{"compound": "gas-phase ion-pair formation e⁻ + ZnEt(SiMe3) → Zn(SiMe3)⁺ + C2H5⁻ + e⁻", "method": "PBE0-D3(BJ)//ωB97X-D3(BJ)", "remark": "not checked against measurements", "thermochemical threshold energy at 0 K [eV]": 8.87}
{"compound": "gas-phase dissociative electron attachment e⁻ + SnEtCl2 → SnEtCl + Cl⁻", "method": "B2GP-PLYP-D3(BJ)//ωB97X-D3(BJ)", "remark": "not checked against measurements", "thermochemical threshold energy at 0 K [eV]": -0.95}
{"compound": "gas-phase negative ion formation via e⁻ + Mo(O)H → MoO + H⁻", "method": "ωB97M-V//ωB97X-D3(BJ)", "remark": "not checked against measurements", "thermochemical threshold energy at 0 K [eV]": 2.24}
{"compound": "the gas-phase dissociative electron attachment e⁻ + SnO(OH) → Sn(OH) + O⁻", "method": "B2GP-PLYP-D3(BJ)//ωB97X-D3(BJ)", "remark": "not checked against measurements", "thermochemical threshold energy at 0 K [eV]": 2.08}